Calculated properties

PBE run on ordered Na1.5Li1.5Bi (11-20) in P-6m2, no. 187, film 5.2 angstroms in thickness finished: ionization potential = 3.06 eV
SevenNet-0 (machine-learned potential) run on Ti2TaPd3Si3 in Amm2, no. 38 finished: elastic Debye temperature = 294.0 K
PBE run on MnFe2Co6Si3 in I4/mmm, neutral Mn-on-Co antisite (next to 2 Fe, 2 Mn and 4 Si), 24-atom cell finished: mean outward shift of the defect site's first shell of neighbours = -0.006 Å, largest shift of a host atom = 0.013 Å
HSE06@PBE run on Zn2SnO4 (010) in Pbam, no. 55, film 14.6 angstroms in thickness finished: ionization potential = 7.60 eV [experiment: Zn2SnO4 (Fd-3m): ionisation energy 7.94 eV]